Calculated properties

r2SCAN predicts that Al3MoRu2 in P4/mmm (on the lattice of Ti3MoRu2) has a bulk elastic modulus of 149 GPa.

PBEsol+D3(BJ) predicts that Mg₃Cu₄Al in I4/mmm, tetragonal has a mean density of states in a window of roughly ±0.2 eV centred on E_F of 0.240 states/eV per atom.

r²SCAN+rVV10 predicts that Ta₂TiSiC₄ in P3m1, trigonal has a mean density of states in a window of roughly ±0.2 eV centred on E_F of 0.457 states/eV per atom.

PBEsol predicts that Nb₂WMoO₈ in Cmmm, orthorhombic has a mean density of states in a window of roughly ±0.4 eV centred on E_F of 0.459 states/eV per atom, a spin polarisation in the vicinity of the Fermi level of -1.95 % and a largest single-site spin moment (m_max) of 0.362 μB.

LDA predicts that HgZn5S5Se in P3m1 (-2.4% uniaxial strain along [0001]) has an E(ε) − E(0) of 4.564 meV atom⁻¹ and a longitudinal stress in uniaxial tension (+) or compression (−) of -2.925 GPa.

HSE06 gives Ga₂Sc₃N₅ in I4/mmm, tetragonal a computed E_g of 1.5 eV.

PBEsol predicts that HfTa₃Nb₃C₇ in R3m, rhombohedral (pressure: 2.5 GPa) has a mean atomic volume of 11 Å³ per atom.

r2SCAN predicts that Cd₃Al₂P₄ in C2/c, monoclinic (in the unit cell of Ca₃Al₂P₄) has a computed minimum vertical band gap of 1.078 eV.

PET-MAD-S 1.6+D3(BJ) (machine-learned potential) gives monoclinic aluminum orthoniobate in C2/m, monoclinic (under uniaxial strain of -0.75% in the [010] direction) a mean atomic volume of 12 Å³ per atom.

GLLB-SC gives GeS2 in I-42d (+1% biaxial strain in the (100) plane) a computed E_g of 4.4 eV. Experiment gives unstrained GeS2 (phase not stated) a band gap of 3.4 eV.

HSE12 gives SrCaIrAuIn₄ in P1, triclinic (-1% (001) biaxial strain) a mean density of states in a window of roughly ±0.4 eV centred on E_F of 0.350 states/eV per atom.

r²SCAN+D3(BJ) gives C₁₂H₁₂S₄ in P2₁/c, monoclinic a lowest zone-centre optic mode frequency (negative when imaginary) of 18.65 cm^-1.